Simulation summary

DFT-r2SCAN run on amorphous InGaZnO4 (cooled at 3 K/ps), Zn atom (bonded to 4 O; 3.58 Å from the defect) at an O vacancy holding two H (charge +2; as one H on metal and a hydroxyl; the missing O was bonded to 2 In and 1 Ga; nearest metals Ga at 1.9 Å, In at 2.0 Å, In at 2.3 Å, Ga at 3.3 Å and Zn at 3.6 Å) (remark: such values missed their lab check; a learned potential made the glass) finished: C_Q (e²qQ/h) of ⁶⁷Zn = 30.7 MHz, electric field gradient asymmetry parameter = 0.88